Simulation summary

orthorhombic Ge$_2$Si$_2$TaTi (Amm2, orthorhombic) by HSE06 (remark: doubtful: it includes the strain energy of another functional's geometry) => formation energy -0.29 eV per atom